DFT results

Q: What does r²SCAN give for sulfur hopping between interstitial positions in Ni2Al3 (space group P-3m1) (resting state: S_Ni + kicked-out Ni) (remark: not checked against measurements; the lowest interstitial has a host atom off its site, which may take a high barrier to reach; in the undisturbed crystal it would dissolve less, bind to vacancies more strongly and perhaps move faster; reaching this path from the most stable site may cost more)?
A: The migration barrier for 3D diffusion without ZPE correction is 2.90 eV and the 3D migration energy barrier E_m with zero-point correction is 2.90 eV.

Task: estimate the r2SCAN+rVV10 result for the reaction Br* + H* → HBr(g) (recombinative desorption) at the two atoms of one dimer (C-Br and C-H) on diamond(001)-2x1, H-covered except at the site (1.01 nm² surface cell) (remark: the saddle covers only part of the step; the saddle may be that of another motion; the surface rearranged as it relaxed).
Answer: transition-state interatomic distance of the Br–H bond made in the reaction 1.46 Å, d(C–H) at the TS (bond cleaved) 2.21 Å, d(C–Br) at the TS (bond cleaved) 3.62 Å and lower bound on ν_imag at the transition state 23 cm⁻¹

Q: What does RPBE//r2SCAN+rVV10 give for the reaction Ru(EtCp)2 → Ru(EtCp)* + EtCp* (dissociative adsorption) on bare Ru(0001) (1.01 nm² cell) (remark: r2SCAN+rVV10 missed its lab check on barriers; a higher saddle may lie on the way; crowded by its periodic images; the saddle covers only a later part of the step)?
A: The activation energy referenced to an intermediate is 0.43 eV, the ΔE‡ measured from the infinitely separated reactants is 1.21 eV and the overall energy barrier (largest rise from any state to a later one) is 1.21 eV.

Task: estimate the HSE06 ΔSCF result for a Si atom (bonded to 3 O at 1.64 to 1.66 Å and 1 Si at 2.49 Å; 1.3 Å from the defect's centre; 4.6 Å into the amorphous SiO2 from the interface at the C face (000-1) of 4H-SiC) at an O vacancy (charge 0; 4.3 Å into the amorphous SiO2 from the interface at the C face (000-1) of 4H-SiC) in a stack of SiO2 on the polar faces of 4H-SiC (remark: atoms' shifts narrowly missed their lab check; one small model of the interface; the frozen core made Si's shifts 12% too large in test molecules).
Answer: Si 2p BE shift vs. the same atom without the defect -0.72 eV